DFT results

When FeCo2 (space group No. 139) is calculated with OFR2, the maximum local magnetic moment is 2.77 μB, the μ0M is 2.19 T, the absolute value of the spin polarization at EF is 56 % and the min(E_non-FM) − EFM is 161 meV per magnetic atom.